When a substitutional Li impurity at the Ge site in Ge4Se3S (space group P-1) (an ordered alloy, on the 2i site with 1 S + 2 Se neighbours at a mean 2.53 Å) is calculated with HSE06, the minimum Li–S interatomic distance in charge state -1 is 2.39 Å and the off-center distance of the Li dopant, charge state -1 is 0.26 Å.